First-principles data

Ti2NbCu [Fm-3m] / SevenNet-0 (machine-learned potential) / formation energy per atom: 0.03 eV/atom
HgIn2Se2Te2 [C2] / PET-OMat-S (machine-learned potential) / lowest optical phonon frequency at Γ (imaginary shown as negative): 35.31 1/cm
AlGa3Sb2Bi2 [Fmm2] / r²SCAN / mean interatomic distance between aluminum and its 4 nearest neighbouring atoms: 2.714 Å
HfIrCu [Cmcm], (010) in-plane biaxial strain of -1.6% / r²SCAN / density of states within about 0.2 eV of the Fermi energy: 0.539 states/eV per atom / strain-induced change in total energy: 7.439 meV atom⁻¹ / avg. in-plane stress (+ = tension): -4.739 GPa